According to ωB97M-V/SMD//B3LYP-D4, the aqueous cleavage of the Ga-N bond of GaF2(H2O)-NHGa(OH)2(H2O) (a cluster model of GaN) by H2O2 (keeping its O-O bond) (3 further explicit waters, etchant at 1 mol/L, an alternative to the lowest path found, a path on which the metal first binds the new group) (remark: this method missed its lab check; the metal has fewer neighbors than in many solids, so may react far more easily than its film; the metal may hold too few waters; ωB97M-V's barriers on metals are below measured ones; forms with a further bridge, which can be much lower, were left out) has a Gibbs energy barrier at 25 °C (largest rise from the reactants or any minimum reached first) of 72.9 kJ/mol.
According to HISS, O interstitial defect in amorphous InGaZnO4, cooling rate = 3 K/ps (site average) (remark: a learned potential made the glass; not checked against measurements; it may sooner change its charge at some sites; a lower hop is often missed) has a lowest single-hop barrier (charge -2, the spare oxide ion moves on) of 0.79 eV.
According to DFT-r2SCAN, an O atom (bonded to 1 In and 2 Ga at 1.82 to 2.03 Å) in amorphous In-Ga-Zn oxide (In:Ga:Zn = 1:4:1) (defect-free, quenched sample 3) (remark: such values missed their lab check; a learned potential made the glass) has a quadrupole coupling C_Q of ¹⁷O of 5.28 MHz and a field-gradient asymmetry η of 0.30.
According to r2SCAN+rVV10, the etch step (*O)3Si(CH3) + HF(g) → (*O)2SiF(CH3) + *OH (HF breaking the Si-O back bond) on α-cristobalite SiO2(101) at 4.9 Si-CH3 groups/nm² (simulation cell of 1.63 nm²) has a computed gap of the thin slab with its surface states (before the step) of 6.68 eV and a computed gap of the thin slab with its surface states (with the products adsorbed) of 6.57 eV.
According to r2SCAN ΔSCF, the (Ti_Si–Va_C) defect complex in 4H-carborundum (4H polytype, charge -2, on the C site with 4 Si at 1.88 to 1.90 Å and the Si site with 4 C at 1.88 to 1.89 Å, atom: C with 3 Si at 1.85 to 1.86 Å and 1 Ti at 2.19 Å, 2.2 Å from the defect) (remark: such values missed their lab check) has a core-level C 1s binding-energy shift (relative to the same site in the perfect crystal) of -1.40 eV, a core-level C 1s binding-energy shift (relative to the mean over C's sites in the perfect crystal) of -1.37 eV, an initial-state part of the C 1s shift (relative to the same site in the perfect crystal) of -1.21 eV and a final-state (screening) part of the C 1s shift (relative to the same site in the perfect crystal) of -0.19 eV.
At the optB88-vdW//rev-vdW-DF2 level, BH3* dissociation to BH2* + H* at the (111) surface of platinum (remark: the same calculation in rev-vdW-DF2 missed its lab check; the saddle is mainly another motion than the bond's breaking; further bonds break past the saddle) shows an activation barrier from the adsorbed reactant of 0.00 eV and an energy of the transition state relative to the gas-phase reactant of -2.08 eV.
According to DFT-r2SCAN, magnesium at the coincidence-lattice interface of rhodium (111) with the tantalum-terminated (0001) face of WC-type TaN (A = 1.00 nm² per solute, coincidence lattice of 16:13 surface meshes, azimuthal rotation 13.9°, TaN strained by 1.5% and 1.5%) (remark: not checked against measurements; an idealized interface, with no sites tried inside the TaN; the host has moments that may be an artifact; the conductor would break within itself first) has a free-surface segregation energy from a substitutional site in bulk Rh (negative if bound) (solute on the Rh fracture surface) of -0.76 eV.
According to PBEsol on HSE06 geometries, the (Y_Al–Zn_Al) defect complex in sapphire (aluminium oxide) (charge +1, spin 1, about C1 symmetry, nucleus: Y with 8 O at 2.07 to 3.03 Å, part of the defect, 3.09 Å from the atom with the most spin) has a net spin on the atom (in its Voronoi cell) of 0.012 electrons.